Calculated properties

transition-state theory on r2SCAN+rVV10 run on pristine TiN(100), reaction [C6H6N]* + SiH3(NSi2H6) → NSi2H6* + [C6H6N]SiH3 at a full inhibitor layer of aniline (bound by aniline → C6H6N* + ½ H2; 4.5 per nm²), in-plane cell area 1.78 nm², pressure of the gas 10 Pa (remark: not checked against measurements; a higher saddle may lie on the way; from a constrained structure, not a true saddle; its electronic state is in doubt; other bonds change too; the top may be a constrained point on the way into the layer; with estimated vibrations) finished: log10 of the prefactor of the reaction from the adsorbed state in s⁻¹ at 250 °C = 8.5, base-10 logarithm of the unimolecular rate constant from the adsorbed state in s⁻¹ at 250 °C = -18.3
HSE06-D3(BJ)//r2SCAN+rVV10 run on a-HfO₂ with a surface OH coverage of 6.7 per nm², reaction O-H* + HfCp(NMe2)3 → O-Hf(C5H5)(NMe2)2* + HNMe2 (HfCp(NMe2)3 = (cyclopentadienyl)tris(dimethylamido)hafnium) at a full inhibitor layer of 1-octanethiol (bound by OctSH + OH* → C8H17S* + H2O; 4.2 per nm²), less one molecule per cell,, 1.19 nm² surface unit cell (remark: not checked against measurements; a surface atom is drawn up, over an unknown barrier; one patch of a glass that a learned potential made; the top may be a constrained point on the way into the layer) finished: TS energy relative to separated reactants = 1.39 eV, ETS(inhibited) − ETS(uninhibited), each at its best site = 3.14 eV